Task: estimate the DFT-PBEsol result for Ti2NbZn3 [P4/mmm].
Answer: mean atomic volume 15 Å^3/atom